Simulation summary

At the GGA-PBEsol level, TaCoNiSi3 (space group R3m) (remark: without LO-TO splitting) shows a highest-frequency Γ mode without LO–TO splitting of 376 1/cm.
At the GGA-PBEsol level, cobalt(II) antimonate (space group P-31m) (remark: not the ground state; without LO-TO splitting) shows a highest-frequency Γ mode without LO–TO splitting of 623 1/cm.
At the GGA-PBEsol level, Cs2BiF6 (space group Fm-3m) (remark: without LO-TO splitting) shows a highest-frequency Γ mode without LO–TO splitting of 466 1/cm.
According to PET-OMAD-S (machine-learned potential), ScZrZn2 (space group P4/mmm) (remark: without LO-TO splitting) has a highest-frequency Γ mode without LO–TO splitting of 209 1/cm.
According to GGA-PBEsol, Mg3Y2Co2 (space group Cmmm) (remark: without LO-TO splitting) has a highest-frequency Γ mode without LO–TO splitting of 250 1/cm.
At the GGA-PBEsol level, Ag2CuSnSe4 (space group I-42m) (remark: without LO-TO splitting) shows a highest-frequency Γ mode without LO–TO splitting of 209 1/cm.
At the GGA-PBEsol level, SrRuGe3 (space group I4mm) (remark: without LO-TO splitting) shows a highest-frequency Γ mode without LO–TO splitting of 261 1/cm.
At the PET-OMat-S (machine-learned potential) level, VNbO4 (space group P-421m) (remark: without LO-TO splitting) shows a highest-frequency Γ mode without LO–TO splitting of 784 1/cm.
At the PET-OMat-S (machine-learned potential) level, ordered GaP0.2As0.6Sb0.2 (space group R3m) (remark: without LO-TO splitting) shows a highest-frequency Γ mode without LO–TO splitting of 334 1/cm.
At the MACE-MPA-0 (machine-learned potential) level, Cs2K2OsO4 (space group C2/m) (remark: without LO-TO splitting) shows a highest-frequency Γ mode without LO–TO splitting of 651 1/cm.
According to GGA-PBEsol, Cs5CuAs2 (space group R-3m) (remark: without LO-TO splitting) has a highest-frequency Γ mode without LO–TO splitting of 265 1/cm.
At the MACE-MPA-0 (machine-learned potential) level, Y3PdAg2 (space group P-3m1) (remark: without LO-TO splitting) shows a highest-frequency Γ mode without LO–TO splitting of 126 1/cm.
According to GGA-PBEsol, Ti2Nb3Ru5 (space group C2/m) (remark: without LO-TO splitting) has a highest-frequency Γ mode without LO–TO splitting of 271 1/cm.
At the GGA-PBEsol level, Sc2Ni3Si (space group P63/mmc) (remark: without LO-TO splitting) shows a highest-frequency Γ mode without LO–TO splitting of 391 1/cm.
At the GGA-PBEsol level, Ge5S2Se2Te (space group Cm) (remark: without LO-TO splitting) shows a highest-frequency Γ mode without LO–TO splitting of 230 1/cm.
At the GGA-PBEsol level, Y2CuGa (space group P4/mmm) (remark: without LO-TO splitting) shows a highest-frequency Γ mode without LO–TO splitting of 160 1/cm.